With PBE0, we obtain for alpha-V2O5 in Pmmn (+1% biaxial strain in the (100) plane, other dimensions held) a theoretical E_gap of 4.1 eV. Measurements on unstrained V2O5 (Pmmn) find a band gap of 2.2 eV (indirect).
Calculations on BiCl in C2/m with rVV10 yield a theoretical E_gap of 0.2 eV.